Simulation summary

Compound & Space group & Method & Theoretical absolute offset of the optical energy gap from 3.1 eV [eV] \\
\hline
KZn2PS & I4mm & derived from G0W0 with the Bethe-Salpeter equation (from r2SCAN) & 0.17 \\
Na2RbBP2 & No. 139 & derived from G0W0 with the Bethe-Salpeter equation (from r2SCAN) & 0.34 \\